{"compound": "freestanding (-101)-oriented monoclinic HfO2 (P21/c) thin film with a thickness of 6 cation layers", "system": "pristine surface", "method": "r2SCAN+rVV10", "remark": "not checked against measurements", "mean bond length in cation layer 1 (counted from the surface, mean of both faces) [Å]": 2.029, "mean bond length in cation layer 2 (counted from the surface, mean of both faces) [Å]": 2.120, "mean bond length in cation layer 3 (counted from the surface, mean of both faces) [Å]": 2.146}
{"compound": "a free-standing (001) film of 4 cation layers cut from polar orthorhombic (Pca21) Hf0.5Zr0.5O2", "system": "polar axis c, Hf and Zr in alternate planes, with 1 × (F⁻ added on the positive face and O replaced by F on the negative face) per 26 Å² cell", "method": "r2SCAN+rVV10", "remark": "not checked against measurements", "mean bond length in cation layer 1 (counted from the polarization's positive face) [Å]": 2.057, "mean bond length in cation layer 2 (counted from the polarization's positive face) [Å]": 2.146, "mean bond length in cation layer 3 (counted from the polarization's positive face) [Å]": 2.140, "mean bond length in cation layer 4 (counted from the polarization's positive face) [Å]": 2.095}
{"compound": "a free-standing (001) film of 8 cation layers cut from polar orthorhombic (Pca21) ZrO2", "system": "polar axis c, in-plane lattice relaxed, with areas as cut, bare, faces named by its polarization as cut", "method": "r2SCAN+rVV10", "remark": "not checked against measurements; the film left that phase as it relaxed, and what it became depends on the search", "mean bond length in cation layer 1 (counted from the polarization's positive face) [Å]": 2.060, "mean bond length in cation layer 2 (counted from the polarization's positive face) [Å]": 2.120, "mean bond length in cation layer 3 (counted from the polarization's positive face) [Å]": 2.127, "mean bond length in cation layer 4 (counted from the polarization's positive face) [Å]": 2.131, "mean bond length in cation layer 5 (counted from the polarization's positive face) [Å]": 2.131, "mean bond length in cation layer 6 (counted from the polarization's positive face) [Å]": 2.127}
{"compound": "free-standing slab model of the anatase (I41/amd) TiO2 (100) surface containing 4 cation layers", "system": "pristine surface", "method": "r2SCAN+rVV10", "remark": "not checked against measurements", "mean bond length in cation layer 1 (counted from the surface, mean of both faces) [Å]": 1.880, "mean bond length in cation layer 2 (counted from the surface, mean of both faces) [Å]": 1.942}